## product complex formed when GaF$_3$ exchanges ligands with Al(N(CH$_3$)$_2$)3 in the gas phase, giving Ga(N(CH$_3$)$_2$)F$_2$ and Al(N(CH$_3$)$_2$)2F, spin multiplicity 1
ωB97X-D3(BJ) results
distance between the Ga and F atoms whose bond is broken in the reaction: 3.97 Å
Mayer bond order of the Ga–F bond broken in the reaction: 0.00
distance between the Al and N atoms whose bond is broken in the reaction: 1.96 Å
Mayer bond order of the Al–N bond broken in the reaction: 0.66
Ga-N internuclear distance for the bond formed in going from reactants to products: 1.97 Å
Mayer bond order of the Ga–N bond formed in the reaction: 0.69

## gas-phase ligand-exchange reaction GaF$_3$ + In(CH$_3$)$_3$ → Ga(CH$_3$)F$_2$ + In(CH$_3$)$_2$F
ωB97X-D3(BJ) results
length of the reacting Ga–F bond in the first reactant: 1.73 Å
MBO of the reacting Ga–F bond in reactant 1: 1.06
Ga Hirshfeld charge (first reactant): 0.83 e
R_In–C (reacting bond in reactant 2): 2.15 Å
second-reactant Mayer bond order for the In–C bond that undergoes reaction: 1.03
Hirshfeld atomic charge q(In) in the second reactant: 0.60 e